First-principles data

crystal  space group  case  measured  functional  remark  result
BaRuIrGe2  I-4m2  -  -  DFT (PBEsol)  -  computed energy gap 0.00 eV
PbZn3TeSeS2  Pm  -  -  DFT (PBEsol)  -  total (electronic + ionic) dielectric constant 13.4
MgAlSiN3  P21  -  -  hybrid DFT (HSE06)  -  computed minimum direct energy gap 5.821 eV
NaZnAsO4  #82  -  -  DFT (r2SCAN)  doubtful  harmonic average of the effective mass of holes over crystal directions 5.811 m0
cubic double perovskite Sr2AlNbO6  -  -  -  DFT (PBEsol)  -  incompressibility 180 GPa
Mg2NiAg3  #166  -  -  hybrid DFT (HSE06)  without LO-TO splitting  highest Γ-point phonon frequency 268 cm-1
AgHSe  #39  +3% (100) biaxial strain  -  HSE06+D3(BJ)  doubtful: it relaxed to a cell whose proportions differ from the given one's by over 8%; without LO-TO splitting  highest Γ-point phonon frequency 2348 cm-1
wurtzite ZnTe  #186  +4.5% [0001] uniaxial strain  -  bond-order (force field)  -  E_strain 11.30 meV/atom; σ (uniaxial, tension positive) 2.825 GPa
GeO2  #33  -  GeO2 (tetragonal, P42/mnm): Debye temperature = 870 K  DFT (r2SCAN)  -  Debye temperature derived from elastic moduli 308.3 K
PtNi2Zn  #119  -  -  DFT (r2SCAN)  -  volume 12.4 Å^3/atom
Rb2PbBrI3  #71  -  -  DFT (PBEsol)  -  ε_∞ (isotropic average) 4.275; static refractive index n(0) averaged over directions 2.068
AlVO4  #12  -  -  PET-MAD-S 1.6 (machine-learned potential)  -  lowest optical-branch frequency at the BZ center (negative for an imaginary mode) 135.7 cm-1; κ_l,avg (300 K) 14.28 W/m-K; κ_l,avg (300 K, no isotope scattering) 14.29 W/m-K